DFT results

r2SCAN+rVV10//rev-vdW-DF2 gives H loss from cyclo[CCCH$_{2}$CH$_{2}$CCCH$_{2}$CH]* to the surface, giving cyclo[CCCH$_{2}$CH$_{2}$CCCHCH]* + H*, on Ru(0001) (remark: the same calculation in rev-vdW-DF2 missed its lab check) an activation barrier from the adsorbed reactant of 0.66 eV.

rev-vdW-DF2 gives MoO(acac)* → Mo(acac)* + O* on the Mo(111) surface (acac: acetylacetonate) (remark: this method missed its lab check) an activation barrier from the adsorbed reactant of 0.86 eV.